When randomly placed Pd atoms on Ru sites in ruthenium aluminide (RuAl) [Pm-3m, no. 221] (2.8 per 100 lattice sites, or 6% of the Ru sites) is calculated with DFT (PBEsol), the smallest nearest-neighbour separation between palladium atoms is 2.95 Å, the shortest Pd–Ru distance is 2.94 Å, the shortest Pd–Al distance is 2.58 Å, the smallest nearest-neighbour separation between ruthenium atoms is 2.94 Å, the shortest Ru–Al distance is 2.53 Å and the smallest nearest-neighbour separation between aluminum atoms is 2.88 Å.